{"formula": "CsRbCoBr4", "sg": "P21/m", "xc": "r²SCAN+U+rVV10", "mean spins with what they induce (Co) [μB]": 3}
{"formula": "CaMnSnO₄", "sg": "Imma, #74", "xc": "r²SCAN+U", "mean spins with what they induce (Mn) [μB]": 5}
{"formula": "MgNiP2O7", "sg": "P-1", "xc": "r²SCAN+U", "mean spins with what they induce (Ni) [μB]": 2}
{"formula": "Cr2SeS2", "sg": "Immm", "xc": "DFT (r2SCAN)", "mean spins with what they induce (Cr) [μB]": 3}
{"formula": "Cu₃WO₆", "sg": "Pa3̄, #205", "xc": "r²SCAN+U", "mean spins with what they induce (Cu) [μB]": 1}
{"formula": "Sc₆Sn₂B", "sg": "Fm3̄m, #225", "xc": "DFT (r2SCAN)", "mean spins with what they induce (Sc) [μB]": 0.39, "mean spins with what they induce (B) [μB]": 0.09}
{"formula": "Li₂CrCl₄", "sg": "C2/m, #12", "xc": "r²SCAN+U", "mean spins with what they induce (Cr) [μB]": 4}
{"formula": "KPbCrF6", "sg": "P-31c", "xc": "r²SCAN+U", "mean spins with what they induce (Cr) [μB]": 3}
{"formula": "AgFeO2", "sg": "C2/c", "xc": "r²SCAN+U", "mean spins with what they induce (Fe) [μB]": 5}
{"formula": "Ca₂LaPd", "sg": "Pnma, #62", "xc": "DFT (r2SCAN)", "mean spins with what they induce (La) [μB]": 0.62}
{"formula": "KMoBr₆", "sg": "C2/c, #15", "xc": "DFT (r2SCAN)", "mean spins with what they induce (Mo) [μB]": 1}
{"formula": "Eu₂OI₂", "sg": "Ibam, #72", "xc": "r²SCAN+U", "mean spins with what they induce (Eu) [μB]": 6.97}
{"formula": "CsCr(CO₃)₂", "sg": "R3̄, #148", "xc": "r²SCAN+U", "mean spins with what they induce (Cr) [μB]": 3}
{"formula": "Sr₆MgRu₂O₁₂", "sg": "C2/m, #12", "xc": "DFT (r2SCAN)", "mean spins with what they induce (Ru) [μB]": 2.75}
{"formula": "CsYMnSe3", "sg": "Cmcm", "xc": "DFT (r2SCAN)", "mean spins with what they induce (Mn) [μB]": 4.9}
{"formula": "RbVBr₃", "sg": "P6₃/mmc, #194", "xc": "r²SCAN+U+rVV10", "mean spins with what they induce (V) [μB]": 3}
{"formula": "LiCr₃Cl₈", "sg": "R3̄m, #166", "xc": "DFT (r2SCAN)", "mean spins with what they induce (Cr) [μB]": 3.66}
{"formula": "Cu₃V₄O₁₂", "sg": "Im3̄, #204", "xc": "DFT (r2SCAN)", "mean spins with what they induce (V) [μB]": 0.25}
{"formula": "K₂Mn₃Br₂Cl₆", "sg": "R3̄m, #166", "xc": "r²SCAN+U+rVV10", "mean spins with what they induce (Mn) [μB]": 5}
{"formula": "NaAlVF₆", "sg": "P3̄1c, #163", "xc": "r²SCAN+U", "mean spins with what they induce (V) [μB]": 3}
{"formula": "Ca₂CoSi₂O₇", "sg": "P4̄2₁m, #113", "xc": "r²SCAN+U", "mean spins with what they induce (Co) [μB]": 3}
{"formula": "Rb₃Na₂ZnF₉", "sg": "P3̄m1, #164", "xc": "DFT (r2SCAN)", "mean spins with what they induce (Zn) [μB]": 1.23}
{"formula": "Rb2MnSc2S6", "sg": "C2/m", "xc": "DFT (r2SCAN)", "mean spins with what they induce (Mn) [μB]": 3}
{"formula": "O1-CoO₂", "sg": "P3̄m1, #164", "xc": "DFT (r2SCAN)", "mean spins with what they induce (Co) [μB]": 0.93}